Computed values

MgIn2Ru3Co6C3 in C2/m
functional: DFT (PBEsol)
crystal density: 9.044 g/cm3
mean NN distance: 2.078 Å
unit-cell parameter a: 9.633 Å
cell parameter along the b axis: 5.387 Å
c-axis lattice parameter: 6.706 Å
angle β between the conventional lattice vectors a and c: 92.53 degrees

V5Ru6Si in Cmmm
functional: DFT (PBEsol)
atomic volume: 12.9 Å³/atom

MgZn2N2 in P-3m1
functional: DFT (PBEsol)
formation energy from the elements: -0.26 eV per atom

Zn2In3, (100)-oriented film, about 11 Å thick, with Ga for the outermost In
functional: r2SCAN meta-GGA
remark: doubtful
mean density of states in a window of roughly ±0.2 eV centred on E_F: 0.434 states/eV per atom

Hf2Zr3Rh3 in Immm
functional: r2SCAN meta-GGA
formation energy from the elements: -0.61 eV per atom

SrGa2S2Se2 in Cccm, neutral Ga vacancy, 42-atom cell, from the pure elements
functional: DFT (PBEsol)
E_f: 4.29 eV

YScIr in Pnma, (001) surface, 17.1 Å film
functional: r2SCAN meta-GGA
surface energy σ: 1.20 J/m²

NiSeS in R-3m, sheet, 1 layer
functional: r2SCAN+D3(BJ)
work function: 5.10 eV

Hf2CoN2 in I4/mmm, (001) surface, 5.8 Å film
functional: r2SCAN meta-GGA
mean density of states in a window of roughly ±0.2 eV centred on E_F: 0.223 states/eV per atom
maximum local spin moment: 1.127 μ_B

Cs2CaCdI6 in P-3m1
functional: r2SCAN+D4
atomic volume: 44.1 Å³/atom

ScSeCl, 2D sheet
functional: HSE06 hybrid DFT
electron affinity χ: 4.22 eV

Ti4WAl2C3 in R3m, neutral W vacancy, 40-atom cell, from the pure elements
functional: SevenNet-l3i5 (machine-learned potential)
E_f: 1.97 eV